DFT results

At the B3LYP-D4/C-PCM with no outer waters level, the [MoO2(H3SiO4)2(H2O)2] species in an aqueous medium (distorted octahedral, singlet, ligand bound by 2 O, protonated at O ×6; ligand, in any protonation state: silicate) shows a bond length from Mo to the ligand's O of 1.931 Å, a bond length from Mo to oxo of 1.701 Å, a shortest bond length from Mo to water of 2.363 Å and a longest bond length from Mo to water of 2.373 Å.